According to HSE06 on r²SCAN geometries, an H atom (neighbours Ga at 1.58 Å (which has 3 O), In at 2.20 Å (5 O); nearest O at 2.54 and 2.65 Å; H at 2.15 Å) at an O vacancy holding two H (charge 0; as two H on metals; the missing O was bonded to 2 In and 2 Ga; nearest metals Ga at 2.0 Å, Ga at 2.0 Å, In at 2.6 Å, In at 2.6 Å and Ga at 3.5 Å) in amorphous In-Ga mixed oxide with a molar In-to-Ga ratio of 2:1 (remark: such values missed their lab check, which had only other elements; a learned potential made the glass) has a ²H quadrupole coupling C_Q (eQV_zz/h) of 0.081 MHz and an asymmetry η_Q of the quadrupole coupling tensor of 0.11.
At the HSE06 on r²SCAN geometries level, an H atom (of a hydroxyl; nearest O at 0.994 and 1.62 Å; its O has Ga at 1.87 Å (which has 5 O), Ga at 1.94 Å (5 O)) at interstitial H (charge +1; as a hydroxyl; nearest metals Ga at 2.4 Å, Ga at 2.4 Å, Ga at 2.6 Å, Zn at 2.7 Å and Zn at 3.1 Å) in amorphous Ga-Zn mixed oxide with a molar Ga-to-Zn ratio of 5:1 (remark: such values missed their lab check, which had only other elements; a learned potential made the glass) shows a ²H quadrupole coupling C_Q (eQV_zz/h) of 0.200 MHz and an asymmetry η_Q of the quadrupole coupling tensor of 0.16.
According to r2SCAN, an H atom (neighbours Ga at 1.70 Å (which has 4 O), Ga at 1.90 Å (4 O), In at 2.38 Å (4 O); nearest O at 2.43 and 2.48 Å) at an O vacancy holding one H (charge +1; as H on metal; the missing O was bonded to 1 In and 3 Ga; nearest metals Ga at 1.9 Å, Ga at 1.9 Å, Ga at 2.2 Å, In at 2.3 Å and Ga at 3.4 Å) in amorphous In-Ga oxide (In:Ga = 1:2) (remark: such values missed their lab check, which had only other elements; a learned potential made the glass) has a ²H quadrupole coupling C_Q (eQV_zz/h) of 0.066 MHz and an asymmetry η_Q of the quadrupole coupling tensor of 0.19.
At the r2SCAN level, an H atom (of a hydroxyl; nearest O at 0.990 and 1.73 Å; its O has Ga at 1.95 Å (which has 5 O), Zn at 1.97 Å (4 O)) at interstitial H (charge +1; as a hydroxyl; nearest metals Zn at 2.2 Å, Zn at 2.6 Å, Ga at 2.7 Å, Ga at 2.8 Å and In at 2.9 Å) in amorphous InGaZnO_x (In/Ga/Zn molar ratio 1/2/1) (remark: such values missed their lab check, which had only other elements; a learned potential made the glass) shows a ²H quadrupole coupling C_Q (eQV_zz/h) of 0.212 MHz and an asymmetry η_Q of the quadrupole coupling tensor of 0.05.
At the HSE06 on r²SCAN geometries level, an H atom (neighbours Zn at 1.68 Å (which has 3 O), Zn at 1.76 Å (3 O), In at 1.97 Å (3 O); nearest O at 2.74 and 2.74 Å) at an O vacancy with two H 4.3 Å away (charge 0; as two H on metals; the missing O was bonded to 4 In; the metals nearest to the vacant site are In at 2.2 Å, In at 2.7 Å, In at 2.7 Å, In at 2.9 Å and Zn at 3.0 Å) in amorphous In-Zn mixed oxide with a molar In-to-Zn ratio of 1:2 (remark: such values missed their lab check, which had only other elements; a learned potential made the glass; includes a lasting rearrangement of the glass) shows a ²H quadrupole coupling C_Q (eQV_zz/h) of -0.056 MHz and an asymmetry η_Q of the quadrupole coupling tensor of 0.12.
At the LAK on r²SCAN geometries level, an H atom (neighbours Ga at 1.72 Å (which has 4 O), Zn at 1.73 Å (3 O); nearest O at 2.58 and 2.60 Å; H at 2.18 Å) at an O vacancy holding two H (charge 0; as two H on metals; the missing O was bonded to 2 Ga and 1 Zn; nearest metals Ga at 1.7 Å, Zn at 1.8 Å, Ga at 2.1 Å, Ga at 3.0 Å and Ga at 3.3 Å) in amorphous Ga-Zn mixed oxide with a molar Ga-to-Zn ratio of 2:1 (remark: such values missed their lab check, which had only other elements; a learned potential made the glass) shows a ²H quadrupole coupling C_Q (eQV_zz/h) of 0.055 MHz and an asymmetry η_Q of the quadrupole coupling tensor of 0.36.
At the LAK on r²SCAN geometries level, an H atom (neighbours In at 1.81 Å (which has 4 O), Zn at 1.94 Å (3 O), Zn at 2.20 Å (4 O); nearest O at 2.57 and 2.64 Å) at an O vacancy holding two H (charge +2; as one H on metal and a hydroxyl; the missing O was bonded to 1 In and 3 Zn; nearest metals In at 1.9 Å, Zn at 2.2 Å, Zn at 2.2 Å, Zn at 2.3 Å and In at 3.3 Å) in amorphous In-Zn mixed oxide with a molar In-to-Zn ratio of 1:3 (remark: such values missed their lab check, which had only other elements; a learned potential made the glass) shows a ²H quadrupole coupling C_Q (eQV_zz/h) of 0.047 MHz and an asymmetry η_Q of the quadrupole coupling tensor of 0.51.
At the LAK on r²SCAN geometries level, an H atom (of a hydroxyl; nearest O at 0.978 and 2.10 Å; its O has Zn at 2.05 Å (which has 4 O), Ga at 2.08 Å (5 O), Zn at 2.15 Å (4 O)) at interstitial H (charge +1; as a hydroxyl; nearest metals Zn at 2.4 Å, Ga at 2.4 Å, Zn at 2.4 Å, Ga at 2.6 Å and Zn at 3.0 Å) in amorphous Ga-Zn mixed oxide with a molar Ga-to-Zn ratio of 1:1 (remark: such values missed their lab check, which had only other elements; a learned potential made the glass) shows a ²H quadrupole coupling C_Q (eQV_zz/h) of 0.257 MHz and an asymmetry η_Q of the quadrupole coupling tensor of 0.03.
According to HSE06 on r²SCAN geometries, an H atom (neighbours Zn at 1.67 Å (which has 4 O), Ga at 2.04 Å (4 O), In at 2.17 Å (5 O), In at 2.32 Å (6 O); nearest O at 2.40 and 2.42 Å) at interstitial H (charge -1; as H on metal; nearest metals Zn at 1.7 Å, Ga at 2.0 Å, In at 2.2 Å, In at 2.3 Å and Zn at 2.9 Å) in amorphous InGaZnO_x (In/Ga/Zn molar ratio 2/3/1) (remark: such values missed their lab check, which had only other elements; a learned potential made the glass; usually not the lowest form at this charge) has a ²H quadrupole coupling C_Q (eQV_zz/h) of 0.040 MHz and an asymmetry η_Q of the quadrupole coupling tensor of 0.18.
According to LAK on r²SCAN geometries, an H atom (of a hydroxyl; nearest O at 0.983 and 1.85 Å; its O has Zn at 1.98 Å (which has 4 O), Zn at 2.15 Å (5 O), In at 2.33 Å (6 O)) at interstitial H (charge +1; as a hydroxyl; nearest metals Zn at 2.4 Å, Zn at 2.4 Å, Zn at 2.5 Å, In at 2.8 Å and Ga at 2.8 Å) in amorphous In-Ga-Zn oxide (In:Ga:Zn = 1:3:6) (remark: such values missed their lab check, which had only other elements; a learned potential made the glass; includes a lasting rearrangement of the glass) has a ²H quadrupole coupling C_Q (eQV_zz/h) of 0.237 MHz and an asymmetry η_Q of the quadrupole coupling tensor of 0.05.
According to LAK on r²SCAN geometries, an H atom (neighbours In at 1.72 Å (which has 5 O); nearest O at 2.52 and 2.56 Å) at an O vacancy holding one H (charge -1; as H on metal; the missing O was bonded to 3 In and 1 Ga; nearest metals Ga at 1.7 Å, In at 1.9 Å, In at 2.4 Å, In at 2.5 Å and In at 3.6 Å) in amorphous In-Ga oxide (In:Ga = 3:1) (remark: such values missed their lab check, which had only other elements; a learned potential made the glass; it may ionize in a larger cell; metals trap two of the electrons, and in HSE06 such forms are almost never as stable as charge +1) has a ²H quadrupole coupling C_Q (eQV_zz/h) of 0.067 MHz and an asymmetry η_Q of the quadrupole coupling tensor of 0.03.
At the LAK on r²SCAN geometries level, an H atom (neighbours Ga at 1.55 Å (which has 3 O); nearest O at 2.73 and 2.88 Å; H at 2.28 Å) at an O vacancy holding two H (charge 0; as two H on metals; the missing O was bonded to 3 Ga; nearest metals Ga at 2.1 Å, Ga at 2.3 Å, Ga at 2.9 Å, Zn at 3.0 Å and Ga at 3.2 Å) in amorphous InGaZnO_x (In/Ga/Zn molar ratio 1/4/1) (remark: such values missed their lab check, which had only other elements; a learned potential made the glass; includes a lasting rearrangement of the glass) shows a ²H quadrupole coupling C_Q (eQV_zz/h) of 0.078 MHz and an asymmetry η_Q of the quadrupole coupling tensor of 0.03.